α-cristobalite SiO2(101) with 4.9 single silanols per nm², O atom (in C2H8NOSi; bonded to H and Si; accepting an H bond from O, donating an H bond to O) of the adsorbed product of the step O-SiH(NMe2)2* + H2O → O-SiH(NMe2)(OH)* + HNMe2 (earlier: SiH(NMe2)3 binds at O-H and loses NMe2 as HNMe2), coverage 0.61 per nm² by r²SCAN+rVV10 (remark: the product may have lower forms) → interatomic distance between bonded O and H atoms 0.97 angstrom, interatomic distance between bonded O and Si atoms 1.65 angstrom, H···acceptor distance of the hydrogen bond accepted from O 1.78 angstrom, H···O distance of the donated hydrogen bond 2.09 angstrom, vertical distance above the highest heavy atom of the adsorbate-free surface 1.2 angstrom
amorphous Al2O3 surface at a coverage of 7.2 OH per nm², surface O atom (bonded to H and 2 Al; donating an H bond to I; 2.4 Å below the adsorbate-free surface's top heavy atom) beside reacted HI (split into I (with no bond to the surface) and H (on O)), coverage 0.90 per nm² by r²SCAN+rVV10 (remark: one small patch, and a learned potential made the glass; the surface is metastable, as it has a lower form; other products may be lower) → interatomic distance between bonded O and H atoms 1.00 angstrom, distance from O to its nearest bonded Al neighbour 1.78 angstrom, longest O-Al bond distance 1.80 angstrom, H···I distance of the donated hydrogen bond 2.38 angstrom